| formula | case | theory | r(Mo–C) of the scissile bond [angstrom] | bond order (Mayer) of the Mo–C bond broken on going from reactants to products | r(H–O) of the scissile bond [angstrom] | bond order (Mayer) of the H–O bond broken on going from reactants to products | separation of the molybdenum and oxygen atoms between which the reaction forms a bond [angstrom] | bond order (Mayer) of the Mo–O bond formed on going from reactants to products |
|---|---|---|---|---|---|---|---|---|
| the reactant complex of the gas-phase protolysis MoH2(EtCp)2 + CH3OH → MoH2(CH3O)(EtCp) + EtCpH | singlet; EtCpH: 1-ethylcyclopentadiene | ωB97X-D3(BJ) | 2.23 | 2.41 | 0.98 | 0.93 | 3.66 | 0.00 |